compound	space group	system	method	remark	result
rutile SnO2(110) fluorinated to a coverage of 9.3 F atoms/nm²	-	reaction Sn(OiPr)3* + F* → Sn vacancy + SnF(OiPr)3(g) at a top Sn atom (originally bonded to 5 O and 1 F), 1.29 nm^2 surface supercell	r2SCAN+rVV10	not checked against measurements; a state may be metastable; sensitive to the slab's thickness	energy cost of releasing the etch product from the surface into the gas phase 3.62 eV
PdSi	Pnma	free-standing 1.23 nm thick (001) film, 16 atomic layers, both faces Si-terminated and cut 0.73 Å above the next Pd layer	PBEsol + non-self-consistent spin-orbit coupling on rescaled r2SCAN geometries	-	N(EF) 0.525 states/(eV atom)
self-trapped holes (a peroxide at charge +2) in amorphous Ga-Zn oxide (Ga:Zn = 1:2)	-	in a few-Å radius around a VBM O site, initial first shell: 4 Zn at 1.94, 1.95, 1.99, 2.04 Å	HSE06	a learned potential made the glass; not checked against measurements, and a related check on crystals missed; one site in one model	transition level (2+/0) below Ec 2.36 eV; transition level (2+/0) above Ev 0.41 eV
gallium monoarsenide (GaAs)	-	Ag(Ga), charge -1, spin 1/2, about C1 symmetry, nucleus: Ag with 4 As at 2.51 to 2.55 Å, part of the defect, 2.55 Å from the atom with the most spin	HSE06	sensitive to the k-mesh	N↑ − N↓ in the atom's Voronoi cell 0.135 electrons; s-projected spin magnetization within the atom's PAW sphere -0.002 electrons; integrated p spin density inside the atomic PAW sphere 0.012 electrons; d-orbital spin population in the atom's PAW sphere 0.081 electrons
o-Hf0.5Zr0.5O2 (Pca2₁, polar) with 3.12% of O sites vacant and uncompensated	-	(111) epitaxial film, biaxial strain of +2%, alloy modelled by one Hf16Zr16O62 SQS, spatially uniform switching by oxygen transit through the metal planes, via Pbcm	r2SCAN+rVV10	-	average anion displacement during polarization switching, measured against the cations 0.745 Å; mean effective charge of an anion over its switching displacement -2.04 e
amorphous SiO2 with a surface concentration of 1.4 free –OH sites/nm²	-	etch step (*O)3Si(OH) + HF(g) + H2O(g) → (*O)2SiF(OH) + *OH + H2O(g) (HF breaking the Si-O back bond, with H2O as the proton's relay), Si site with initial Si-O bond lengths of 1.62, 1.64, 1.64 and 1.66 Å, cleavage of the 1.66 Å bond, 1.45 nm² surface cell	RPBE//r2SCAN+rVV10	not checked against measurements; one patch of a glass that a learned potential made; one site of one small amorphous model; the surface is metastable, as it has a lower form	E_coads (both molecules before reaction, negative when bound) -0.50 eV; ΔE_rxn with reactants and products at infinite separation -1.62 eV; overall reaction energy at the best site identified (reactants and products both separated) -1.67 eV; energy of the adsorbed products relative to the separated reactants -1.90 eV; desorption energy of the gas-phase product 0.29 eV
elementary step HCOOH* → HCOO* + H* on CH2CHCH2-covered Rh(111) with 3.0 preadsorbed CH2CHCH2 per nm²	-	cell cross-section 1.01 nm^2	RPBE//rev-vdW-DF2	-	activation barrier for the back reaction starting from separately adsorbed products 0.80 eV; transition-state energy relative to that on the clean surface, both referenced to the gas phase 0.25 eV
low-density non-crystalline InGaZnO4 (mass density 5.24 g/cm³)	-	Zn atom (neighbours O at 1.93 and 1.96 Å; H at 1.62 Å; nearest metal Ga at 2.65 Å; 1.59 Å from the defect) at an O vacancy with one H 2.4 Å away (charge -1; as H on metal; the missing O was bonded to 1 Ga and 2 Zn; the metals nearest to the vacant site are Zn at 1.5 Å, Ga at 1.6 Å, Zn at 1.6 Å, Zn at 3.5 Å and Ga at 3.6 Å)	LAK ΔSCF on r2SCAN geometries	not checked against measurements; a learned potential made the glass; metals trap two of the electrons, and in HSE06 such forms are almost never as stable as charge +1; without the cell's charged background, about 0.2 eV higher per unit of positive charge	Zn 2p binding energy relative to the average for zinc in the defect-free film -0.30 eV
Al(Me-amd)Cl* → Al(Me-amd)* + Cl* on the Al/Ru-terminated RuAl(110) surface	-	Me-amd: N,N'-dimethylacetamidinate	harmonic transition-state theory on rev-vdW-DF2	this method missed its lab check on barriers	log10(kf/s⁻¹) at 200 °C 11.7; log10(kf/s⁻¹) at 300 °C 12.0; log10(kf/s⁻¹) at 400 °C 12.2; log10 kb (s⁻¹ per site, unit coverages) at 300 °C 12.3
reaction Cu(hfac)(vtms)* → Cu(vtms)* + hfac* on Al-terminated θ-CuAl2(001) precovered with 1.6 hfac per nm²	-	1.83 nm² cell, hfac: hexafluoroacetylacetonate, vtms: vinyltrimethylsilane, SiC5H12	optB88-vdW//rev-vdW-DF2	the same calculation in rev-vdW-DF2 missed its lab check on clean surfaces' barriers; the layer rearranges into a higher form than its reference, and a lower one may exist; it binds differently on the clean surface	transition-state energy relative to that on the clean surface, both referenced to the gas phase 1.60 eV
non-bridging O bonded to one Hf, replaced by Cl, near the interface of a-HfO2 on single-layer MoS2	-	at a depth of 2.0 Å in amorphous HfO2 from interface 1	r2SCAN+rVV10	one site in one model; not checked against measurements	passivation reaction energy (negative if exothermic) exchanging atoms with Cl2 molecules and O2 molecules (Fermi level at mid-gap of monolayer MoS2) -1.00 eV
near-interfacial O_i defect in an a-HfO2/a-InGa3Zn2O8 stack	-	a-HfO2, 0.1 Å from interface 2, neighbours 1 Hf + 2 O at q = +2, 2 Hf + 1 In at q = -2	HSE06	one site in one model; a metastable level; this method missed its lab check	trap energy ET − EV for the 0/-1 transition, with respect to the a-InGa3Zn2O8 valence band 2.27 eV; trap depth below the conduction band of amorphous InGa3Zn2O8, 0/-1 transition 0.59 eV; trap energy ET − EV for the 0/-1 transition, with respect to the a-HfO2 valence band 2.20 eV; trap depth below the conduction band of amorphous HfO2, 0/-1 transition 3.35 eV
Cl loss from adsorbed AlCl3 to give AlCl2* and Cl* on the Al/Ni termination of NiAl(110) in the presence of preadsorbed Ni (22.4 atoms nm⁻²)	-	cell cross-section 0.94 nm^2	rev-vdW-DF2	-	Al-Cl bond length in the transition state (breaking bond) 2.72 Å; imaginary frequency of the transition state (magnitude, rigid slab) 110 cm^-1; Bader charge on the adsorbate in the transition state (net) 0.17 e; ΔZPE‡ (forward) -0.01 eV
N substituting for O, with H added, near the a-Al2O3/a-InGaZnO4 interface	-	at a depth of 6.5 Å in amorphous InGaZnO4 from interface 1	TASK	one site in one model; shallow levels aren't counted; the passivant doesn't stay bonded at the defect; includes a wider rearrangement of the stack; a more oxidized form may be more stable; its depth differs with its charge	thermodynamically stable charge state with EF at the valence band maximum of amorphous InGaZnO4 6 e; q at EF = E_CBM of amorphous InGaZnO4 0.00 e
gaseous P(iPr)3	-	name: triisopropylphosphine	ωB97X-D3(BJ)	-	zero-point vibrational energy 7.797 eV
gas-phase conversion of SiCl3F to SiCl2F2 via protonolysis by HF with release of HCl	-	-	ωB97M-V//ωB97X-D3(BJ)	this method missed its lab check on activation energies	activation enthalpy ΔH‡ at 298 K for the singlet pathway from isolated reactants 110.7 kJ mol⁻¹
amorphous In-Ga oxide (In:Ga = 1:2)	-	Ga atom (bonded to 4 O; 2.87 Å from the defect) at interstitial H (charge -1; as a hydroxyl; nearest metals Ga at 2.4 Å, Ga at 2.6 Å, In at 2.7 Å, Ga at 2.9 Å and In at 2.9 Å)	HSE06 on r2SCAN geometries	such values missed their lab check; a learned potential made the glass; metals trap two of the electrons, and in HSE06 such forms are almost never as stable as charge +1; includes a lasting rearrangement of the glass; the sign means little, as η is near 1	⁷¹Ga C_Q -12.4 MHz
amorphous oxide with a metal composition of In:Ga:Zn = 1:1:4	-	O vacancy (charge +2)	r²SCAN	not checked against measurements; a learned potential made the glass; without the cell's charged background, about 0.2 eV higher per unit of positive charge; with the core hole its sign may differ; some sites include a lasting rearrangement of the glass	initial-state ΔEB(O 1s) (mean for the defect's O neighbors within 4 Å, referenced to the same atoms in the defect-free cell, averaged over 24 sites) 0.19 eV; initial-state O 1s binding energy shift (averaged over O atoms within 4 Å of the defect, relative to the same atoms in the defect-free structure, minimum of 24 sites) -0.12 eV; initial-state ΔEB(O 1s) (mean for the defect's O neighbors within 4 Å, referenced to the same atoms in the defect-free cell, highest of 24 sites) 0.45 eV
wurtzite Al0.75Sc0.25N with Hf on 6.25% of the cation sites and compensating vacancies on 2.08% of the cation sites	-	(0001) film at -1% biaxial strain, one quasi-random Al32Sc12Hf3N48 cell, uniform polarization reversal through the layered hexagonal structure	HSE06 on r2SCAN+rVV10 geometries	-	calculated energy band gap (at the transition state) 2.75 eV
Si0.5Ge0.5(100)-(2×1):H (one H per dimer atom)	-	etch step (*Ge)(*Si)GeF2 + HF(g) → (*Si)GeF3 + *GeH (HF breaking the Ge-Ge back bond; once the site has reacted with 1 HF), reactive Ge, pre-reaction bond lengths F 1.75, F 1.77, Si 2.39, Ge 2.43 Å, 2.43 Å bond broken, 1.22 nm² supercell	HSE06-D3(BJ)//r2SCAN+rVV10 with a ωB97M-V cluster correction	r2SCAN+rVV10 missed its lab check on barriers; one random arrangement of the alloy	activation energy Ea with respect to the adsorbed reactant state 2.22 eV; transition-state energy minus the sum of the isolated reactant energies 1.81 eV; Ea,rev 1.83 eV
V_O near the interfaces of SiO2 on the two polar faces of 4H-SiC	-	5.6 Å into the amorphous SiO2 from interface 2, the C face, (000-1), of 4H-SiC against SiO2, total charge 0, reaction: Si-Si + a free H atom → Si• + H-Si, or a bridge of H	HSE06	one path at one site in one model; not checked against measurements	initial-state total energy relative to the neutral site and atomic H in vacuum 0.05 eV; transition-state energy referenced to the bare neutral site and an isolated H atom 0.20 eV; ΔEFS vs. the neutral site and an isolated H atom -1.01 eV
anatase (titanium(IV) oxide)	-	Ni(Ti), charge 0, atom: Ti with 6 O at 1.91 to 2.01 Å, 3.0 Å from the defect	PBEsol ΔSCF on r2SCAN geometries	such values missed their lab check, which had only other elements; metastable, as the same atoms form a lower defect	change in titanium 2p binding energy from its perfect-crystal value -0.10 eV
w-AlN(0001) capacitor (Pt(111) electrodes, shorted, V = 0)	-	8 cation planes thick, fcc Pt strained to fit the film, single domain, with 1/3 F added for each outermost cation at its top interface, polarized away from the top interface	PBEsol with a finer k-mesh on r2SCAN+rVV10 geometries	not checked against measurements; an interface reacted; an electrode reconstructed in the reference capacitor; includes any change in the interface's reconstruction	energy change from the stoichiometric interface (relative to F2 at 0 K, uncorrected) -1.33 eV per F added
Ni30Al45N25 in amorphous form	-	generated by melt quenching	LDA on PBEsol geometries	its elements have begun to separate, so it may depend on the cell's size; not fully relaxed; a learned potential made the glass	DOS at the Fermi level 0.31 states/(eV atom)